{"compound": "amorphous InGaZnO4 quenched at 3 K/ps", "system": "O atom (neighbours Zn at 2.13 Å (which has 4 O), In at 2.16 Å (5 O), In at 2.16 Å (4 O), In at 2.28 Å (5 O); 2.83 Å from the defect) at an O vacancy (charge +2; the missing O was bonded to 3 In; nearest metals In at 2.2 Å, In at 2.3 Å, In at 2.4 Å, Zn at 2.8 Å and Ga at 3.4 Å)", "method": "HSE06 on r²SCAN geometries", "remark": "such values missed their lab check; a learned potential made the glass; includes a lasting rearrangement of the glass", "quadrupole coupling C_Q of ¹⁷O [MHz]": -3.45, "field-gradient asymmetry η": 0.89}